Calculated properties

Crystal  Symmetry  Method  Average Rh-site bond length (14 nearest neighbors) [angstrom]
Al₅RhCo₂Ir₂  C2/m  PBEsol  2.712